Calculated properties

C4SiTa2W (space group P3m1) ((0001) plane strained biaxially by +1.6%) was studied in r²SCAN, where its lattice strain perpendicular to the (0001) planes equals -1.385 %.
HfTiVN3 (space group P3m1) (+1.6% biaxial strain in the (0001) plane) was studied in r²SCAN, where its lattice strain perpendicular to the (0001) planes equals -1.356 %.
Within r2SCAN+rVV10, Se6TaTiZr (space group P3m1) ((0001) plane strained biaxially by -0.75%) is found to have a lattice strain perpendicular to the (0001) planes of 0.407 %.
Cu2Hf (space group P6/mmm) ((0001) plane strained biaxially by +0.75%) was studied in r²SCAN, where its lattice strain perpendicular to the (0001) planes equals -0.745 %.
Within r2SCAN+D3(BJ), Hf2S2Se4Sn (space group P3m1) ((0001) plane strained biaxially by -3%) is found to have a lattice strain perpendicular to the (0001) planes of 1.508 %.
AuBiS2 (space group R-3m) (-1.5% biaxial strain in the (0001) plane) was studied in r²SCAN, where its lattice strain perpendicular to the (0001) planes equals 1.040 %.
Within r²SCAN, wurtzite TeZn ((0001) plane strained biaxially by +2.4%) is found to have a lattice strain perpendicular to the (0001) planes of -1.125 %.
ordered Cd0.625Hg0.375S (space group P3m1) ((0001) plane strained biaxially by -1%) was studied in HSE, where its lattice strain perpendicular to the (0001) planes equals 0.887 %.
Within r²SCAN, AgAl2CuO4 (space group P-6m2) ((0001) plane strained biaxially by -1.2%) is found to have a lattice strain perpendicular to the (0001) planes of 0.337 %.
GaAlAsSb (space group P3m1) (-3.6% biaxial strain in the (0001) plane) was studied in r²SCAN, where its lattice strain perpendicular to the (0001) planes equals 1.535 %.
Within r²SCAN, ordered Sn0.25Ge0.125Si0.625 (space group P3m1) ((0001) plane strained biaxially by +1.6%) is found to have a lattice strain perpendicular to the (0001) planes of -0.484 %.
Cu3Sn (space group P63/mmc) ((0001) plane strained biaxially by +2%) was studied in r²SCAN, where its lattice strain perpendicular to the (0001) planes equals -1.702 %.
Within r²SCAN, CaMg2Bi2 (space group P-3m1) (-1.5% biaxial strain in the (0001) plane) is found to have a lattice strain perpendicular to the (0001) planes of 0.859 %.
Within r²SCAN, D019 Co3W ((0001) plane strained biaxially by -1%) is found to have a lattice strain perpendicular to the (0001) planes of 0.592 %.
Within r²SCAN, Co9Ta2Ti (space group P-3m1) ((0001) plane strained biaxially by +3%) is found to have a lattice strain perpendicular to the (0001) planes of -1.569 %.
SnBi2Se2Te2 (space group R3m) (+0.8% biaxial strain in the (0001) plane) was studied in rVV10, where its lattice strain perpendicular to the (0001) planes equals -0.925 %.
Within r2SCAN+rVV10, F6InSbV (space group P3) ((0001) plane strained biaxially by +1%) is found to have a lattice strain perpendicular to the (0001) planes of -2.195 %.
Within r2SCAN+rVV10, Sb2SnTe4 (space group R-3m) ((0001) plane strained biaxially by -2.4%) is found to have a lattice strain perpendicular to the (0001) planes of 2.637 %.
NiCoO2 (space group R-3m) (+2.4% biaxial strain in the (0001) plane) was studied in r²SCAN, where its lattice strain perpendicular to the (0001) planes equals -1.143 %.
Within r²SCAN, Cl6CsMoNa (space group P312) ((0001) plane strained biaxially by +2.4%) is found to have a lattice strain perpendicular to the (0001) planes of -2.700 %.
alpha-AgGaO2 ((0001) plane strained biaxially by -2%) was studied in r²SCAN, where its lattice strain perpendicular to the (0001) planes equals 0.715 %.
Al2LaSi2 (space group P-3m1) ((0001) plane strained biaxially by +1%) was studied in r²SCAN, where its lattice strain perpendicular to the (0001) planes equals -0.782 %.
ordered Si0.3Ge0.7 (space group R3m) ((0001) plane strained biaxially by +2%) was studied in r²SCAN, where its lattice strain perpendicular to the (0001) planes equals -0.658 %.
Au2Ge2ScY (space group P3m1) ((0001) plane strained biaxially by +0.8%) was studied in r²SCAN, where its lattice strain perpendicular to the (0001) planes equals -0.671 %.